Simulation summary

C-site P complexed with H in the vicinity of the interface between SiO₂ and basal-plane 4H-SiC, 3.8 Å into the 4H-SiC from interface 1, the Si face, (0001), of 4H-SiC against SiO2 / HISS (remark: one site in one model; the passivant doesn't stay bonded at the defect; not checked against measurements) / reaction energy of defect passivation against molecular H₂, with the Fermi level half the band gap above the 4H-SiC valence band edge (positive if endothermic, negative if exothermic) 2.15 eV
O vacancy with added 2 H near the interface of SiO2 on Si0.75Ge0.25(110) strained to Si, 0.3 Å into the amorphous SiO2 from interface 1 / HISS (remark: one site in one model; not checked against measurements) / passivation reaction energy relative to H₂ molecules, with the Fermi level at Si₀.₇₅Ge₀.₂₅ midgap (negative if exothermic) -0.72 eV
C on N's site with added H near the interface of SiO2 on the polar faces of GaN, 3.9 Å into the GaN from interface 1, the Ga face, (0001), of GaN against SiO2 / HSE06 (remark: one site in one model; not checked against measurements) / passivation reaction energy relative to H₂ molecules, with the Fermi level at GaN midgap (negative if exothermic) -0.39 eV
regular Si-Si bond with added 2 H near the interface of SiO2 on relaxed Si0.25Ge0.75(001), 0.7 Å into the Si0.25Ge0.75 from interface 2 / HISS (remark: one site in one model; not checked against measurements) / passivation reaction energy relative to H₂ molecules, with the Fermi level at Si₀.₂₅Ge₀.₇₅ midgap (negative if exothermic) -0.22 eV
N on O's site with added H near the interface of amorphous Al2O3 on amorphous In3GaZn2O8, 6.9 Å into the amorphous In3GaZn2O8 from interface 1 / HISS (remark: one site in one model; includes a wider rearrangement of the stack; an unsure charge correction; its depth differs with its charge; not checked against measurements) / ΔE of the passivation reaction with H₂ molecules as reference, EF = midgap of a-In₃GaZn₂O₈ (ΔE < 0 exothermic) -2.31 eV
Mg on Ga's site with added H near the interface of pseudomorphic Al0.25Ga0.75N on GaN(0001), 4.0 Å into the Al0.25Ga0.75N from interface 1, the Ga face, (0001), of GaN against Al0.25Ga0.75N / r2SCAN (remark: one site in one model; not checked against measurements) / passivation reaction energy relative to H₂ molecules, with the Fermi level at GaN midgap (negative if exothermic) 0.13 eV
Mg on Ga's site with added H near the interface of Si3N4 on the polar faces of GaN, 0.9 Å into the GaN from interface 1, the Ga face, (0001), of GaN against Si3N4 / r2SCAN (remark: one site in one model; its depth differs with its charge; not checked against measurements) / passivation reaction energy relative to H₂ molecules, with the Fermi level at GaN midgap (negative if exothermic) -1.63 eV
C replacing O, plus added H, near the interface of an amorphous Al₂O₃ layer on amorphous InGaZnO₄, 6.9 Å into the amorphous InGaZnO4 from interface 1 / r2SCAN (remark: one site in one model; includes a wider rearrangement of the stack; an unsure charge correction; the passivant doesn't stay bonded at the defect; its depth differs with its charge; not checked against measurements) / ΔE of the passivation reaction with H₂ molecules as reference, EF = midgap of a-InGaZnO₄ (ΔE < 0 exothermic) -1.64 eV
a Si vacancy with added H near the interface of HfO2 on Si(001), 3.1 Å into the Si from interface 1, the upper (001) face of Si against HfO2 / r2SCAN (remark: one site in one model; includes a wider rearrangement of the stack; its rebonding leaves an atom further out short of a bond; the passivant doesn't stay bonded at the defect; the defect moves or rebonds away from this site; its depth differs with its charge; not checked against measurements) / defect passivation energy with chemical potentials set by H₂ molecules (Fermi energy at Si midgap, negative if exothermic) -0.42 eV
H-containing Pt_Si complex near the interface of HfO₂/SiO₂ on Si₀.₇₅Ge₀.₂₅(001) coherently strained to Si, 3.1 Å into the Si0.75Ge0.25 from interface 1, the upper (001) face of Si0.75Ge0.25 against SiO2 / HSE06 (remark: one site in one model; not checked against measurements) / passivation reaction energy relative to H₂ molecules, with the Fermi level at Si₀.₇₅Ge₀.₂₅ midgap (negative if exothermic) -0.19 eV
P_Si–H complex near the SiO₂/Si(001) interface (model 3), 0.3 Å into the Si from interface 1 / HISS (remark: one site in one model; the passivant doesn't stay bonded at the defect; not checked against measurements) / defect passivation energy with chemical potentials set by H₂ molecules (Fermi energy at Si midgap, negative if exothermic) -1.17 eV